DFT results

Q: What does RPBE on rescaled r²SCAN geometries give for an unsupported Ø 1.09 nm nanowire with [100] axial orientation, made of diplatinum silicide (I4/mmm) (24 atoms per unit cell, composition Pt16Si8, T = 300 K, transport along the wire axis) (remark: not checked against measurements)?
A: The ballistic conductance for a Fermi level shift of -0.2 eV is 7.35 G₀, the ballistic conductance for a Fermi level shift of -0.1 eV is 7.26 G₀, the ballistic conductance for a Fermi level shift of +0.1 eV is 5.99 G₀ and the ballistic conductance for a Fermi level shift of +0.2 eV is 5.02 G₀.

Task: estimate the PBEsol on rescaled r²SCAN geometries result for a free-standing 0.96 nm diameter [100] nanowire of AuAl2 (Fm-3m) (24 atoms per repeat, as Al16Au8, 300 K, current along the wire) (remark: not checked against measurements).
Answer: ballistic conductance for a Fermi level shift of -0.2 eV 6.26 G₀, ballistic conductance for a Fermi level shift of -0.1 eV 4.74 G₀, ballistic conductance for a Fermi level shift of +0.1 eV 4.26 G₀ and ballistic conductance for a Fermi level shift of +0.2 eV 3.21 G₀

Q: What does RPBE on rescaled r²SCAN geometries give for a free-standing 2.05 nm diameter [100] nanowire of TaP (I41md) (70 atoms per repeat, as Ta35P35, 300 K, current along the wire) (remark: not checked against measurements; partly reconstructed from the ideal cut; the k-mesh may miscount a channel)?
A: The ballistic conductance for a Fermi level shift of -0.2 eV is 8.32 G₀, the ballistic conductance for a Fermi level shift of -0.1 eV is 8.65 G₀, the ballistic conductance for a Fermi level shift of +0.1 eV is 9.62 G₀ and the ballistic conductance for a Fermi level shift of +0.2 eV is 9.89 G₀.

Task: estimate the r²SCAN result for an unsupported Ø 0.57 nm nanowire with [010] axial orientation, made of palladium monosilicide (Pnma) (6 atoms per unit cell, composition Pd3Si3, T = 300 K, transport along the wire axis) (remark: not checked against measurements; gapped, so only thermal carriers conduct and the value is very unsure).
Answer: Sharvin conductance 0.939 G₀, area-specific ballistic conductance G_bal/A 0.283 ×10¹⁵ S/m², ratio of ballistic conductance per cross-sectional area to that of the bulk 0.575 and conductivity ratio σ/σ_bulk assuming equal, constant relaxation times 0.267

Task: estimate the RPBE on rescaled r²SCAN geometries result for an unsupported Ø 0.99 nm nanowire with [10-10] axial orientation, made of Cu-Al compound Cu2Al3 (P-3m1) (38 atoms per unit cell, composition Al22Cu16, T = 300 K, transport along the wire axis) (remark: not checked against measurements; run without spin, though it may be magnetic).
Answer: ballistic conductance for a Fermi level shift of -0.2 eV 3.15 G₀, ballistic conductance for a Fermi level shift of -0.1 eV 3.79 G₀, ballistic conductance for a Fermi level shift of +0.1 eV 3.40 G₀ and ballistic conductance for a Fermi level shift of +0.2 eV 4.39 G₀

Task: estimate the PBEsol on rescaled r²SCAN geometries result for an unsupported Ø 0.64 nm nanowire with [110] axial orientation, made of Mo-Al compound Mo3Al (Pm-3n) (15 atoms per unit cell, composition Al4Mo11, T = 300 K, transport along the wire axis) (remark: not checked against measurements).
Answer: Sharvin conductance 2.40 G₀, area-specific ballistic conductance G_bal/A 0.580 ×10¹⁵ S/m², ratio of ballistic conductance per cross-sectional area to that of the bulk 1.19 and conductivity ratio σ/σ_bulk assuming equal, constant relaxation times 0.627

Task: estimate the RPBE on rescaled PBEsol geometries result for an unsupported Ø 0.47 nm nanowire with [111] axial orientation, made of nickel (Fm-3m) (temperature 300 K, axial current flow, 10 atoms in the 1D unit cell) (remark: not checked against measurements; a lower magnetic state may have been missed; very sensitive to the Fermi level).
Answer: ballistic conductance for a Fermi level shift of -0.2 eV 2.37 G₀, ballistic conductance for a Fermi level shift of -0.1 eV 2.49 G₀, ballistic conductance for a Fermi level shift of +0.1 eV 3.91 G₀ and ballistic conductance for a Fermi level shift of +0.2 eV 3.69 G₀

Task: estimate the RPBE on rescaled r²SCAN geometries result for an unsupported Ø 0.76 nm nanowire with [100] axial orientation, made of Sc-Al compound ScAl (Pm-3m) (8 atoms per unit cell, composition Al4Sc4, T = 300 K, transport along the wire axis) (remark: not checked against measurements).
Answer: ballistic conductance for a Fermi level shift of -0.2 eV 2.23 G₀, ballistic conductance for a Fermi level shift of -0.1 eV 3.24 G₀, ballistic conductance for a Fermi level shift of +0.1 eV 3.13 G₀ and ballistic conductance for a Fermi level shift of +0.2 eV 3.34 G₀

Task: estimate the r²SCAN result for an unsupported Ø 1.03 nm nanowire with [10-10] axial orientation, made of Pt-Al compound Pt2Al3 (P-3m1) (38 atoms per unit cell, composition Al22Pt16, T = 300 K, transport along the wire axis) (remark: not checked against measurements).
Answer: ballistic conductance for a Fermi level shift of -0.2 eV 4.44 G₀, ballistic conductance for a Fermi level shift of -0.1 eV 4.60 G₀, ballistic conductance for a Fermi level shift of +0.1 eV 4.82 G₀ and ballistic conductance for a Fermi level shift of +0.2 eV 4.52 G₀

Q: What does PBEsol on rescaled r²SCAN geometries give for an unsupported Ø 1.18 nm nanowire with [110] axial orientation, made of Os-Al compound Os2Al3 (I4/mmm) (35 atoms per unit cell, composition Al21Os14, T = 300 K, transport along the wire axis) (remark: not checked against measurements; partly reconstructed from the ideal cut; its moments gain little, and may vanish with more k-points)?
A: The ballistic conductance for a Fermi level shift of -0.2 eV is 6.11 G₀, the ballistic conductance for a Fermi level shift of -0.1 eV is 5.41 G₀, the ballistic conductance for a Fermi level shift of +0.1 eV is 5.51 G₀ and the ballistic conductance for a Fermi level shift of +0.2 eV is 5.85 G₀.

Q: What does r²SCAN give for an unsupported Ø 0.63 nm nanowire with [111] axial orientation, made of titanium(III) nitride (Fm-3m) (24 atoms per unit cell, composition Ti12N12, T = 300 K, transport along the wire axis) (remark: not checked against measurements; magnetic here, unlike the bulk, perhaps spuriously; another spin state competes)?
A: The Sharvin conductance is 1.51 G₀, the area-specific ballistic conductance G_bal/A is 0.376 ×10¹⁵ S/m², the ratio of ballistic conductance per cross-sectional area to that of the bulk is 0.286, the conductivity ratio σ/σ_bulk assuming equal, constant relaxation times is 0.113 and the relative contribution of the majority spin channel to the total ballistic conductance is 34 %.

Q: What does RPBE on rescaled PBEsol geometries give for an unsupported Ø 0.99 nm nanowire with [110] axial orientation, made of cobalt metal (Fm-3m) (temperature 300 K, axial current flow, 18 atoms in the 1D unit cell) (remark: not checked against measurements; a lower magnetic state may have been missed)?
A: The Sharvin conductance is 13.8 G₀, the area-specific ballistic conductance G_bal/A is 1.33 ×10¹⁵ S/m², the ratio of ballistic conductance per cross-sectional area to that of the bulk is 0.834, the conductivity ratio σ/σ_bulk assuming equal, constant relaxation times is 0.903 and the relative contribution of the majority spin channel to the total ballistic conductance is 44 %.